interstitial H near the interface of amorphous Y2O3 on amorphous SiO2, 1.3 Å into the amorphous SiO2 from interface 1, bonded to 1 O at charge +1, bonded to 1 Si at charge -1; r²SCAN (remark: one site in one model; a metastable level in HSE06; includes a wider rearrangement of the stack; not converged with the cell's size; the same calculation in HSE06 missed its lab check); 0/-1 trap level above the valence band edge of amorphous Y2O3: 0.09 eV